DFT results

According to HSE, KRb2SbCl6 (Fm-3m) has a calculated band-gap energy of 4.2 eV. At the r²SCAN, of the electrons alone, at long wavelengths level, CaMgP2O7 (C2) shows a refractive index (RI) of 1.636 and a n_max − n_min of 0.028. At the Boltzmann equation in r²SCAN level, La4O2N2Se (R3m) (temperature: 300) shows an avg. lattice thermal conductivity (LTC) at 300 K with the r2SCAN meta-GGA of 4.4 W/mK. According to r²SCAN, inverse Heusler RuFe2Ge has an atomic volume of 13 Å³/atom.